Simulation summary

N1 Nb1 Ta1 [P4/nmm, no. 129], uniaxial strain ε = +1.6% along [110] by PBEsol -> average Poisson strain -0.417 %
Cd1 O3 P1 [R3, no. 146], uniaxial strain ε = -1.2% along [0001] by PBEsol -> average Poisson strain 0.169 %
YNi2Si2 [I4/mmm], -2% uniaxial strain along [001] by PBEsol -> average Poisson strain 0.685 %
CsSbP2O8 [P-3], -1.6% uniaxial strain along [0001] by PBEsol -> average Poisson strain 0.281 %
Bi1 Sb1 [R3m, no. 160], uniaxial strain ε = +3% along [0001] by LDA -> average Poisson strain -0.742 %
MnCoNi6 [P4/mmm], -3% uniaxial strain along [110] by PBEsol -> average Poisson strain 0.802 %
Co1 Mn1 [P-6m2, no. 187], uniaxial strain ε = +3% along [0001] by r2SCAN -> average Poisson strain -0.607 %
Cu2ZnHfSe4 [I-4], -1% uniaxial strain along [001] by PBEsol -> average Poisson strain 0.426 %
Ni1 Si2 Ti1 [P4/mmm, no. 123], uniaxial strain ε = +2.4% along [001] by PBEsol -> average Poisson strain -0.692 %
As1 Ga1 In1 N1 [P3m1, no. 156], uniaxial strain ε = -1.2% along [0001] by PBEsol -> average Poisson strain 0.301 %
β-Sn3N4 [P63/m], -1.5% uniaxial strain along [0001] by PBE -> average Poisson strain 0.398 %
N3 Ti2 Zr1 [P-3m1, no. 164], uniaxial strain ε = -0.75% along [0001] by PBE -> average Poisson strain 0.228 %